formula; method; work of separation [J/m²]; shortest distance across [Å]; interface dipole [eV]
Si₂CN₄(100) covered by KHgF₃(100); r²SCAN+rVV10; 1.98; 1.60; -0.175